Me3Ga adsorbed on adsorbate-free Ni(111), coverage 1.20 per nm², reacted: split into GaCH3 (on Ni) and 2 × CH3 (on Ni), 2 Ga-C bonds opened
functional: r2SCAN+rVV10
shortest bond from adsorbate Ga to surface Ni: 2.33 angstrom
shortest bond from adsorbate C to surface Ni: 2.11 angstrom